{"formula": "magnesium at the symmetric [-111] tilt boundary Σ7 (321) of fcc rhodium", "case": "taking the place of rhodium atoms, 3.7 solute atoms per square nanometre", "xc": "DFT (r2SCAN)", "remark": "the solute changed the boundary's structure", "min. Mg-Rh interatomic distance, d_min [Å]": 2.64, "Bader partial charge on the Mg solute [e]": 1.62, "solute-induced expansion normal to the boundary (relative to the clean boundary) [Å]": 0.10}